Calculated properties

NiAl (space group #221), Zr randomly substituted for Al, concentration 12% on the aluminum sublattice, 6.1 per 100 sites overall / PBEsol / typical Zr–Zr nearest-neighbor distance: 3.65 Å / typical shortest Zr–Al distance for each Zr atom: 2.90 Å / typical shortest Zr–Ni distance for each Zr atom: 2.56 Å / typical Al–Al nearest-neighbor distance: 2.84 Å / typical shortest Al–Ni distance for each Al atom: 2.46 Å / typical Ni–Ni nearest-neighbor distance: 2.81 Å
NiSi (space group #62), Zr randomly substituted for Si, concentration 24% on the silicon sublattice, 12.0 per 100 sites overall / PBEsol (remark: the lattice partly rebuilt itself on relaxing; a cell changed shape, which a film might not allow; not fully relaxed) / typical Zr–Zr nearest-neighbor distance: 3.23 Å / typical shortest Zr–Si distance for each Zr atom: 2.73 Å / typical shortest Zr–Ni distance for each Zr atom: 2.59 Å / typical Si–Si nearest-neighbor distance: 2.58 Å / typical shortest Si–Ni distance for each Si atom: 2.24 Å / typical Ni–Ni nearest-neighbor distance: 2.48 Å